Computed values

SrSn<sub>3</sub>Te<sub>4</sub> (P4/mmm) was studied in r²SCAN+rVV10, where its ΔE<sub>f</sub> equals -0.69 eV atom⁻¹.